Simulation summary

Ag3Co(CN)6 (space group P-31m) by DFT-r2SCAN → mean Ag Bader volume 23.2 Å^3, mean Co Bader volume 7.7 Å^3, mean C Bader volume 10.5 Å^3, mean N Bader volume 20.7 Å^3
LuBiO4 (space group P2/c) by DFT-r2SCAN → elastic tensor component C11 326 GPa, elastic tensor component C12 94.2 GPa, elastic tensor component C13 103 GPa, elastic tensor component C22 244 GPa, elastic tensor component C23 94.3 GPa, elastic tensor component C33 257 GPa
Ca2Ag5Zn2Al (space group P4/mbm) by DFT-r2SCAN → electric field gradient V_zz at Ca -1.59 ×10²¹ V/m², Ca quadrupolar asymmetry parameter η_Q 0.17, modulus of the calcium nuclear quadrupole coupling e²Qq/h 1.57 MHz, maximum calcium nuclear quadrupole resonance (NQR) frequency 0.336 MHz, electric field gradient V_zz at Zn -1.67 ×10²¹ V/m², Zn quadrupolar asymmetry parameter η_Q 0.80
RaMn(CO3)F2 (space group P63/m) by r²SCAN+U → electric field gradient V_zz at C 3.09 ×10²¹ V/m², C quadrupolar asymmetry parameter η_Q 0.00, electric field gradient V_zz at O 11.3 ×10²¹ V/m², O quadrupolar asymmetry parameter η_Q 0.73, modulus of the oxygen nuclear quadrupole coupling e²Qq/h 7.01 MHz, maximum oxygen nuclear quadrupole resonance (NQR) frequency 1.94 MHz